Simulation summary

| Crystal | Space group | Case | Theory | Remark | Result |
|---|---|---|---|---|---|
| SnGe | P-6m2 | - | DFT-PBEsol | without LO-TO splitting | maximum zone-center phonon frequency (no LO-TO splitting) 246 cm-1 |
| Hf4CuGa | I422 | - | DFT-PBEsol | - | density of states within about 0.2 eV of the Fermi energy 0.959 states/eV per atom; shear modulus (VRH average) 42.52 GPa; aggregate Young's modulus Y (VRH) 114.8 GPa; elastic constant C11 190.5 GPa; elastic constant C12 85.13 GPa; elastic constant C13 107.4 GPa |
| Ba2SrSO6 | Fm-3m | - | DFT-PBEsol | - | frequency of the lowest Γ-point optical mode (negative values denote imaginary frequencies) 113.1 cm-1; ε∞ (isotropic average) 4.197; mean long-wavelength refractive index 2.049; linear birefringence (e-ray index minus o-ray index) 0.000 |
| WTaMoRu | P4mm | - | SevenNet-l3i5 (machine-learned potential) | - | mean atomic volume 16.1 Å3/atom |
| ordered Ba0.75Sr0.25PtNi | Pmm2 | - | vdW-DF2 | - | density of states within about 0.4 eV of the Fermi energy 0.761 states/eV per atom; mixing enthalpy with respect to Imma SrPtNi and Imma BaPtNi 6.467 meV per atom |
| Z-phase TaCrN | P4/nmm | -0.75% biaxial strain in the (001) plane | DFT-PBEsol | - | density of states within about 0.2 eV of the Fermi energy 0.341 states/eV per atom; total energy per atom referenced to zero strain 2.983 meV per atom; mean in-plane stress σ∥ (positive = tensile) -6.329 GPa |
| Au3GeBi2 | I4/mmm | - | OFR2 | - | calculated energy gap 0.00 eV |
| Pd2P | Fm-3m | - | DFT-PBEsol | without LO-TO splitting | maximum zone-center phonon frequency (no LO-TO splitting) 277 cm-1 |